Computed values

crystal  space group  method  distance to the next valence band [eV]
CsS2AtO8  C2/m, no. 12  r2SCAN  0.44